Calculated properties

compound & symmetry & theory & result \\
\hline
SiC$_{2}$F$_{5}$ & P1, #1 & r2SCAN+rVV10 & energy of formation -2.39 eV/atom \\
RbTiF4 & P4/mmm & HSE & net moment 0.00 μB/atom \\